Calculated properties

Formula; Space group; System; Theory; Remark; Average electron effective mass [m_0]
ordered In₀.₅Ga₀.₅N; Cm; -; LDA; -; 0.09
PtGeO₂; P4mm; -; rev-vdW-DF2; doubtful; 0.39
HgSiNP; P3m1; -; rSCAN; -; 0.12
Ge₅Si₉; R3m; +1.5% uniaxial strain along [0001], other dimensions held; GFN1-xTB (tight binding); -; 0.34
ordered GaP₀.₅As₀.₂₅Sb₀.₂₅; Pmm2; -1% biaxial strain in the (100) plane; PBE; -; 0.04
Ga₆P₃As₂Sb; Cm; -; PBEsol; doubtful: the gap is so narrow that the bands may be inverted; 0.07
h-BN; P63/mmc; -2.4% uniaxial strain along [11-20], other dimensions held; PBE; -; 0.53
Zn₂Cd₃MgS₆; P3m1; +2% biaxial strain in the (0001) plane; PBE; -; 0.16
NbTaO₅; P2₁/m; +3.38% shear strain between [100] and [010]; PBEsol; -; 0.57
2H-copper(I) gallium oxide; -; -; LDA; -; 0.49
yttrium orthoscandate; P3m1; -; r²SCAN; -; 0.96
Zr₂LaKO₆; P4/mmm; -; r²SCAN; doubtful; 0.61